[transition-state theory on r2SCAN+rVV10] bare W(110) slab, MoO2Cl2 adsorbed on a full inhibitor layer of butanethiol (bound by BuSH → C4H9S* + ½ H2; 6.1 per nm²), surface cell area 1.48 nm², p = 10 Pa (remark: not checked against measurements; it binds more strongly between the inhibitors; rates may be too high at low temperature; the adsorbed precursor is ionized, so this holds only at about one per cell; with estimated vibrations): log10 of the equilibrium fractional coverage by the intact molecule, ignoring reactions (400 °C) = -7.8
[optB88-vdW//r2SCAN+rVV10] bare Ru(0001), reaction C4H11O3Si* + H2 → Si(nBu)(OH)3 + H* at a full inhibitor layer of butyltrihydroxysilane (bound by Si(nBu)(OH)3 → SiC4H11O3* + ½ H2; 5.1 per nm²), 1.57 nm² cell (remark: r2SCAN+rVV10 missed its lab check on layers' densities and losses): activation barrier (from the adsorbed state) = 0.69 eV, transition-state energy (relative to the separated reactants) = 0.64 eV